Computed values

[HSE06 ΔSCF] a-Al2O3/a-In3GaZn2O8 stack, O atom (bonded to 1 Al at 1.90 Å and 2 In at 2.00 to 2.10 Å; 2.8 Å from the defect's centre; 0.6 Å into the amorphous In3GaZn2O8 from the interface) at an O vacancy with added F (charge +1; 2.6 Å into the amorphous In3GaZn2O8 from the interface) in a stack (remark: atoms' shifts narrowly missed their lab check; one small model of the interface): O 1s core-level shift with respect to the mean binding energy in the interior of a-In3GaZn2O8 without the defect = 0.32 eV
[HSE06 ΔSCF on r2SCAN geometries] In-Zn-O in the amorphous phase (In:Zn at. ratio 5:1), O atom (neighbours In at 2.11 Å (which has 5 O), In at 2.13 Å (6 O), In at 2.30 Å (5 O), In at 2.38 Å (6 O); 1.7 Å from the defect) at an O vacancy (charge +2; the missing O was bonded to 3 In; nearest metals In at 2.0 Å, In at 2.3 Å, In at 2.7 Å, In at 3.2 Å and In at 3.3 Å) (remark: not checked against measurements; a learned potential made the glass; without the cell's charged background, about 0.2 eV higher per unit of positive charge): XPS chemical shift ΔE_b of the O 1s level relative to its mean in the defect-free film = 0.65 eV
[r2SCAN ΔSCF on r2SCAN+rVV10 geometries] bare non-crystalline InGaZnO4, O atom (bonded to Ru, and to Ga of the surface) of intact adsorbed RuO4, coverage 0.86 per nm² (remark: not checked against measurements; one small patch, and a learned potential made the glass; less sure, as electrons probably drifted into a level that the hole pulls down): O 1s core-level shift with respect to Ru-bound O in gaseous RuO4 = -2.95 eV, final-state relaxation contribution to the O 1s chemical shift from oxygen bonded to ruthenium in the free RuO4 molecule = -2.73 eV
[PBEsol ΔSCF on r2SCAN geometries] alpha-quartz O2Si, (F_O–As_Si) defect complex, charge 0, atom: O with 1 Si at 1.63 Å and 1 As at 1.79 Å, 1.7 Å from the defect (remark: such values missed their lab check): O 1s core-level shift relative to the perfect crystal = -0.75 eV
[HSE06 ΔSCF] monoclinic HfO2(001) on amorphous SiO2, O atom (bonded to 1 H at 0.96 Å and 2 Hf at 2.05 to 2.25 Å; bonded to the added H; 0.3 Å into the monoclinic HfO2 from the interface) at an O vacancy with added 2 H (charge +2; 0.1 Å into the monoclinic HfO2 from the interface) in a stack (remark: atoms' shifts narrowly missed their lab check; one small model of the interface): ΔE_B(O 1s) relative to the average inside defect-free monoclinic HfO2 = 2.40 eV
[HSE06 ΔSCF] bixbyite In2O3(001) capped with amorphous Al2O3, O atom (bonded to 1 H at 0.96 Å and 2 Al at 1.81 to 1.87 Å; bonded to the added H; 3.6 Å into the amorphous Al2O3 from the interface) at interstitial H (charge +1; 4.2 Å into the amorphous Al2O3 from the interface) in a stack (remark: atoms' shifts narrowly missed their lab check; one small model of the interface; includes a wider rearrangement of the stack; includes this model's interface dipole): core-level O 1s binding-energy shift (relative to the mean line inside the bixbyite In2O3 without the defect) = 3.09 eV
[r2SCAN ΔSCF] amorphous In-Ga-Zn-O (In:Ga:Zn = 4:1:1), O atom (neighbours In at 2.14 Å (which has 5 O), In at 2.18 Å (5 O), In at 2.22 Å (4 O), In at 2.23 Å (5 O); 2.48 Å from the defect) at an O vacancy (charge 0; the missing O was bonded to 3 In; nearest metals In at 1.5 Å, In at 1.9 Å, In at 2.9 Å, In at 3.5 Å and In at 3.7 Å) (remark: not checked against measurements; a learned potential made the glass; the structure isn't a minimum in HSE06): XPS chemical shift ΔE_b of the O 1s level relative to its mean in the defect-free film = 0.09 eV
[r2SCAN ΔSCF on r2SCAN+rVV10 geometries] structurally distorted (100)-oriented cubic TaN with a bare surface, O atom (bonded to C, and to Ta of the surface; O-C 1.20 Å, O-surface Ta 2.27 Å; one of 2 alike) of intact adsorbed Mo(CO)6, coverage 0.65 per nm² (remark: not checked against measurements; the thin slab distorts; the surface is metastable, as it has a lower form; the slab is probably too thin, so it may be 0.4 eV off): O 1s binding energy plus the adsorbate-free surface's work function, minus the 1s binding energy of O bonded to C in gaseous hexacarbonylmolybdenum = -3.67 eV, initial-state part of the O 1s shift (relative to O bonded to C in gaseous hexacarbonylmolybdenum, after adding the adsorbate-free surface's work function) = -1.11 eV, final-state (screening) part of the O 1s shift (relative to O bonded to C in gaseous hexacarbonylmolybdenum, after adding the adsorbate-free surface's work function) = -2.56 eV
[r2SCAN ΔSCF] monoclinic HfO2 [P21/c], vanadium-for-Hf substitution, charge +1, atom: O with 1 V at 1.76 Å and 2 Hf at 2.23 to 2.27 Å, 1.8 Å from the defect (remark: such values missed their lab check): O 1s core-level shift relative to the same site in the perfect crystal = 0.89 eV, O 1s core-level binding energy shift relative to the average over O sites in the perfect crystal = 0.65 eV, initial-state term of ΔE_B(O 1s) (defective minus perfect crystal, same site) = 1.63 eV, final-state contribution to the O 1s core-level shift relative to the same site in the perfect crystal = -0.74 eV
[HSE06 ΔSCF] (110) silicon with HfO2 over an interlayer of SiO2, O atom (bonded to 2 Si at 1.62 to 1.65 Å with an angle of 139°; 3.3 Å from the defect's centre; 0.6 Å into the amorphous SiO2 from the Si/SiO2 interface at the channel's lower face) at a Si dangling bond (backed by three Si, a centre of the Pb family) (charge 0; spin moment 1 μB; 0.9 Å into the Si from the Si/SiO2 interface at the channel's lower face) in a stack (remark: atoms' shifts narrowly missed their lab check; one small model of the interface; the mean of any spin-split line): O 1s core-level shift (CLS) referenced to the same atom in the defect-free cell = 0.02 eV
[LAK ΔSCF on r2SCAN geometries] amorphous In-Ga-Zn-O (In:Ga:Zn = 2:2:1), O atom (of a hydroxyl; neighbours Zn at 2.09 Å (which has 4 O), In at 2.16 Å (6 O), Zn at 2.18 Å (6 O); H at 0.977 Å; 0.98 Å from the defect) at interstitial H (charge +1; as a hydroxyl; nearest metals Zn at 2.4 Å, Zn at 2.6 Å, In at 2.7 Å, In at 2.7 Å and In at 2.8 Å) (remark: a learned potential made the glass; without the cell's charged background, about 0.2 eV higher per unit of positive charge): XPS chemical shift ΔE_b of the O 1s level relative to its mean in the defect-free film = 1.69 eV
[r2SCAN ΔSCF] monoclinic HfO2(010) sandwiched between TiN(001) electrodes with an excess of 3.7 O atoms/nm², O atom (bonded to 1 Ti at 2.08 Å and 3 Hf at 2.19 to 2.25 Å; 2.8 Å from the defect's centre; 2.1 Å into the monoclinic HfO2(010) from the electrode's outer plane) at an O vacancy (2.0 Å into the monoclinic HfO2(010) from the electrode's outer plane) in a stack (remark: atoms' shifts narrowly missed their lab check; one small model of the interface; includes a wider rearrangement of the stack; atoms move off their sites; the defect has rebonded away from its first site; the shift's zero is unsure by a few tenths of an eV): O 1s CLS vs. the average BE 3–5.5 Å from the metal in defect-free m-HfO2(010) = -0.15 eV
[PBEsol ΔSCF on HSE06 geometries] SiO2 on (001) silicon (model 2), O atom (bonded to 2 Si at 1.60 to 1.74 Å with an angle of 120°; 2.3 Å from the defect's centre; 0.6 Å into the amorphous SiO2 from the interface) at interstitial H (charge -1; at the interface) in a stack (remark: atoms' shifts narrowly missed their lab check; one small model of the interface): O 1s core-level shift with respect to the mean binding energy in the interior of a-SiO2 without the defect = -2.05 eV, O 1s initial-state shift with respect to the average binding energy in the interior of the amorphous SiO2 without the defect = -0.85 eV, O 1s binding energy shift arising from final-state effects, relative to the average line inside the amorphous SiO2 in the absence of the defect = -1.20 eV
[r2SCAN ΔSCF] In-Ga-O in the amorphous phase (In:Ga at. ratio 1:2), O atom (neighbours Ga at 1.86 Å (which has 5 O), In at 2.01 Å (5 O), In at 2.21 Å (5 O)), defect-free, quenched sample 2 (remark: not checked against measurements; a learned potential made the glass): XPS chemical shift ΔE_b of the O 1s level relative to its mean in the defect-free film = -0.32 eV
[RPBE ΔSCF on r2SCAN+rVV10 geometries] Ru(0001)-(2×2) with 0.25 ML of O in hcp sites, O atom (in CO; bonded to C) of the adsorbed product of the step Ru(dmbd)(CO)3 → Ru(dmbd)(CO)2* + CO* (dmbd = 2,3-dimethylbutadiene), coverage 0.99 per nm² (remark: not checked against measurements; the product may have lower forms): E_B(O 1s) + φ(adsorbate-free surface) − E_B(O 1s of gaseous Ru(dmbd)(CO)3, site bonded to C) = -2.07 eV
[PBEsol ΔSCF on r2SCAN geometries] rutile GeO2 [P42/mnm], (Vac_O–Vac_O) defect complex, charge +2, atom: O with 3 Ge at 1.76 to 1.87 Å, 3.9 Å from the defect (remark: such values missed their lab check): O 1s core-level shift relative to the perfect crystal = 1.11 eV
[PBEsol ΔSCF on HSE06 geometries] a-HfO2/a-Al2O3 stack, O atom (bonded to 2 Hf at 1.93 to 1.94 Å with an angle of 154°; 5.7 Å from the defect's centre; 4.7 Å into the amorphous HfO2 from the interface) at an O vacancy (charge -1; spin moment 1 μB; 1.7 Å into the amorphous HfO2 from the interface) in a stack (remark: atoms' shifts narrowly missed their lab check; one small model of the interface; the mean of any spin-split line; includes a wider rearrangement of the stack): O 1s core-level shift (CLS) referenced to the same atom in the defect-free cell = 0.11 eV
[PBEsol ΔSCF on r2SCAN+rVV10 geometries] (0001) face of beta-Si3N4 bearing 6.0 NH2 and 6.0 NH species per square nanometre, O atom (bonded to C and Al; accepting 2 H bonds from N) of intact adsorbed AlMe2(OiPr), coverage 0.67 per nm² (remark: not checked against measurements): O 1s BE shift (ref. O bound to C and Al in DMAI vapor) = -2.16 eV
[RPBE ΔSCF on r2SCAN+rVV10 geometries] clean NiSi(010) slab (Miller indices referred to the Pnma cell with b shortest), O atom (bonded to C; one of 4 alike) of intact adsorbed Mo(CO)6, coverage 0.89 per nm² (remark: not checked against measurements; the thin slab distorts; the surface is metastable, as it has a lower form; at best metastable, as a reacted form is lower; a bond of the surface opens): O 1s binding energy plus the adsorbate-free surface's work function, minus the 1s binding energy of O bonded to C in gaseous hexacarbonylmolybdenum = -2.38 eV
[HSE06 ΔSCF] SiO2/GaN stack with interfaces on the polar GaN faces, O atom (bonded to 3 Si at 1.72 to 1.81 Å; 4.6 Å from the defect's centre; 3.0 Å into the amorphous SiO2 from the interface at the Ga face (0001) of GaN) at an O vacancy (charge +2; 1.2 Å into the amorphous SiO2 from the interface at the Ga face (0001) of GaN) in a stack (remark: atoms' shifts narrowly missed their lab check; one small model of the interface; atoms move off their sites): O 1s core-level shift with respect to the mean binding energy in the interior of a-SiO2 without the defect = 2.63 eV
[HSE06 ΔSCF on r2SCAN geometries] Ga-Zn-O in the amorphous phase (Ga:Zn at. ratio 5:1), O atom (neighbours Ga at 1.85 Å (which has 4 O), Ga at 1.87 Å (4 O), Ga at 2.03 Å (4 O); 2.97 Å from the defect) at an O vacancy (charge +2; the missing O was bonded to 3 Ga and 1 Zn; nearest metals Ga at 1.9 Å, Zn at 2.4 Å, Ga at 2.4 Å, Ga at 2.5 Å and Ga at 3.2 Å) (remark: not checked against measurements; a learned potential made the glass; without the cell's charged background, about 0.2 eV higher per unit of positive charge): XPS chemical shift ΔE_b of the O 1s level relative to its mean in the defect-free film = 0.65 eV
[PBEsol ΔSCF on r2SCAN+rVV10 geometries] pristine Rh(111), O atom (bonded to 3 Rh of the surface) of the adsorbed product of the step OH* → O* + H* (earlier: OH is adsorbed alone), coverage 1.01 per nm² (remark: not checked against measurements; the product may have lower forms): E_B(O 1s) + Φ(adsorbate-free surface) − E_B(O 1s of O bonded to 2 H in gas-phase H2O) = -4.47 eV
[PBEsol ΔSCF on r2SCAN geometries] monoclinic HfO2(001) sandwiched between Ti3AlC(001) electrodes, O atom (bonded to 3 Hf at 1.99 to 2.12 Å; 3.0 Å from the defect's centre; 4.3 Å into the monoclinic HfO2(001) from the electrode's outer plane) at Al on Hf's site (2.8 Å into the monoclinic HfO2(001) from the electrode's outer plane) in a stack (remark: atoms' shifts narrowly missed their lab check; one small model of the interface; the stack's own moments are left out; the shift's zero is unsure by a few tenths of an eV): O 1s CLS vs. the average BE 3–5.5 Å from the metal in defect-free m-HfO2(001) = -0.43 eV, O 1s core-level shift in the initial-state approximation, referenced to the average over sites 3–5.5 Å from the metal in defect-free m-HfO2(001) = -0.50 eV, screening part of the O 1s XPS chemical shift, measured from the mean line position 3–5.5 Å away from the metal in (001)-oriented monoclinic HfO2 with the defect absent = 0.07 eV
[r2SCAN ΔSCF] orthorhombic-phase Hf0.5Zr0.5O2 layer contacted on both sides by W(001), with oxygen added at 6.0 atoms nm⁻², O atom (bonded to 1 Hf at 2.09 Å and 2 W at 2.09 to 2.14 Å; 1.4 Å outside the electrode's outer plane that the polarization points away from) in a stack (remark: atoms' shifts narrowly missed their lab check; one small model of the interface; the stack has a lower, rebuilt form; the shift's zero is unsure by a few tenths of an eV): O 1s core-level shift (CLS) from the BE averaged over sites in orthorhombic Hf0.5Zr0.5O2 between 3 and 5.5 Å from the metal = -0.41 eV
[HSE06 ΔSCF on r2SCAN geometries] In-Zn-O in the amorphous phase (In:Zn at. ratio 1:1), O atom (of a hydroxyl; neighbours In at 2.24 Å (which has 5 O), In at 2.31 Å (5 O), In at 2.52 Å (6 O); H at 0.971 Å; 0.97 Å from the defect) at interstitial H (charge -1; as a hydroxyl; nearest metals In at 2.7 Å, In at 2.7 Å, In at 2.9 Å, In at 3.1 Å and Zn at 3.1 Å) (remark: a learned potential made the glass; it may ionize in a larger cell; metals trap two of the electrons, and in HSE06 such forms are almost never as stable as charge +1; includes a lasting rearrangement of the glass; without the cell's charged background, about 0.2 eV higher per unit of positive charge): XPS chemical shift ΔE_b of the O 1s level relative to its mean in the defect-free film = 1.38 eV
[LAK ΔSCF on r2SCAN geometries] Ga-Zn-O in the amorphous phase (Ga:Zn at. ratio 1:2), O atom (neighbours Zn at 1.94 Å (which has 4 O), Zn at 2.03 Å (4 O), Ga at 2.08 Å (5 O), Zn at 2.17 Å (4 O); 3.08 Å from the defect) at an O vacancy holding one H (charge +1; as H on metal; the missing O was bonded to 2 Ga and 2 Zn; nearest metals Ga at 1.7 Å, Zn at 2.5 Å, Zn at 2.7 Å, Zn at 3.4 Å and Ga at 3.6 Å) (remark: not checked against measurements; a learned potential made the glass; includes a lasting rearrangement of the glass; without the cell's charged background, about 0.2 eV higher per unit of positive charge): XPS chemical shift ΔE_b of the O 1s level relative to its mean in the defect-free film = 0.02 eV
[r2SCAN ΔSCF] 4H-CSi, (O_i–As_Si) defect complex, 4H polytype, charge +1, on the Si site with 4 C at 1.88 to 1.89 Å and the C site with 4 Si at 1.88 to 1.90 Å, atom: O with 1 C at 1.38 Å and 2 Si at 1.60 to 2.05 Å, part of the defect (remark: such values missed their lab check): O 1s core-level binding energy shift relative to substitutional O on the C site in charge state +2 = -1.66 eV, initial-state O 1s binding-energy shift with respect to the O_C defect with charge +2 = -2.55 eV, O 1s XPS shift due to final-state effects (referenced to oxygen substituting for carbon in the +2 charge state) = 0.89 eV
[HSE06 ΔSCF on r2SCAN+rVV10 geometries] amorphous Si2N2O with 1.7 NH2, 3.4 OH and 3.4 NH per nm², O atom (in C5HF6O2, which has no bond to the surface; bonded to C; accepting an H bond from O; one of 2 alike) of reacted hexafluoroacetylacetone (enol) (split into C5HF6O2 (with no bond to the surface) and H (on N)), coverage 0.85 per nm² (remark: not checked against measurements; one small patch, and a learned potential made the glass; the surface is metastable, as it has a lower form; other products may be lower): core-level O 1s binding-energy shift (relative to O bonded to C in gaseous Hhfac) = -3.03 eV
[r2SCAN ΔSCF] amorphous In-Ga-Zn oxide (In:Ga:Zn = 2:1:1), O atom (of a hydroxyl; neighbours Zn at 2.04 Å (which has 4 O), In at 2.14 Å (6 O), Ga at 2.18 Å (5 O); H at 1.022 Å; 1.02 Å from the defect) at interstitial H (charge +1; as a hydroxyl; nearest metals Zn at 2.4 Å, Ga at 2.5 Å, In at 2.6 Å, In at 2.7 Å and In at 2.7 Å) (remark: a learned potential made the glass; without the cell's charged background, about 0.2 eV higher per unit of positive charge): XPS chemical shift ΔE_b of the O 1s level relative to its mean in the defect-free film = 1.36 eV
[LAK ΔSCF on r2SCAN geometries] amorphous SiO2 between TiN(001) electrodes with 1.7 more O per nm², O atom (bonded to 2 Si at 1.62 to 1.71 Å with an angle of 96°; 2.5 Å from the defect's centre; 3.8 Å into the amorphous SiO2 from the electrode's outer plane) at interstitial H (2.0 Å into the amorphous SiO2 from the electrode's outer plane) in a stack (remark: atoms' shifts narrowly missed their lab check; one small model of the interface): O 1s core-level shift (CLS) referenced to the same atom in the defect-free cell = -1.19 eV
[PBEsol ΔSCF on r2SCAN+rVV10 geometries] bare α-Al2O3(0001), O atom (in CHO2; bonded to C; accepting an H bond from O) of reacted HCOOH (split into CHO2 (on Al) and H (on O)), coverage 0.73 per nm² (remark: not checked against measurements; other products may be lower): O 1s core-level shift with respect to C-bound O in gaseous HCOOH = -2.01 eV
[PBEsol ΔSCF on r2SCAN geometries] monoclinic O2Zr [P21/c], (O_i–H_i) defect complex, charge -1, atom: O with 3 Zr at 2.09 to 2.14 Å and 3 O at 2.32 to 2.63 Å, 2.3 Å from the defect (remark: such values missed their lab check): O 1s core-level shift relative to the same site in the perfect crystal = -0.61 eV, O 1s core-level binding energy shift relative to the average over O sites in the perfect crystal = -0.83 eV